sodium tetraiodoindate, two-dimensional crystal
functional: PBE0@PBE
calculated minimum vertical band gap: 3.258 eV

Se2SnTe2Zr, two-dimensional crystal, strained -1.2% along both in-plane axes
functional: PBE
calculated E_gap: 0.00 eV